First-principles data

According to HSEsol, an isolated sheet of RhTeCl (C2/m) (1 layer) has a valence band maximum below the vacuum level of 6.45 eV. According to HSE06 hybrid DFT, the (100) surface of Al2BP3 (Imm2) (3.6 Å film) has a theoretical bandgap energy of 2.66 eV.